Simulation summary

When tetragonal Pd2Ag (I4/mmm) is calculated with r2SCAN meta-GGA, the atomic volume is 16 Å³/atom.
When orthorhombic Ti4Zn3Ga (Pmmm) is calculated with r2SCAN meta-GGA (remark: metallic, and in good metals electrons carry most of the heat), the Pugh's ratio B/G is 1.71, the longitudinal sound velocity is 5.82 km/s, the shear sound velocity is 3.33 km/s, the average elastic wave velocity v_m is 3.70 km/s, the θ_Debye is 443 K and the κ_ph,min is 1.1 W m-1 K-1.
We ran r2SCAN+rVV10 on cubic Tl2SI6 (Fm-3m) and found that its nearest-neighbour S–I distance is 2.72 Å and its nearest-neighbour Tl–I distance is 3.87 Å.
When tetragonal Ta2VAu2 (I4/mmm) is calculated with r2SCAN meta-GGA, the reflection dip wavelength λ_dip is 610 nm and the dip reflectance is 50 %.
We ran r2SCAN meta-GGA on tetragonal LaCr4Al8 (I4/mmm) and found that its log-log slope of magnetic moment versus volume is 0.88 and its bulk modulus of elasticity is 92.2 GPa.
When tetragonal MnCo2ZnN (P4/mmm) is calculated with r2SCAN meta-GGA, the unscreened Drude plasma frequency ħω_p is 3.83 eV, the minimum unscreened plasma energy over polarizations is 3.16 eV, the lowest-energy plasmon is 7.58 eV, the α_s (opaque sample) is 50 %, the visible light transmittance of a 10 nm film is 33 % and the hyperbolic bandwidth is 0.00 eV.
We ran r2SCAN+U on monoclinic CuZn3W4O16 (P2) and found that its Curie–Weiss temperature is -1.7 K.
When monoclinic Na2LiNpO4 (P2/m) is calculated with r2SCAN meta-GGA, the electron effective mass m_n* (density of states) is 18 m₀, the N_c at room temperature is 2e+21 cm^-3, the separation between the lowest conduction band and the next one of the same spin is 0.12 eV, the energy distance to the bottom of the conduction band of opposite spin is 0.46 eV, the hole effective mass m_h* is 21 m₀ and the valence-band density-of-states effective mass is 18 m₀.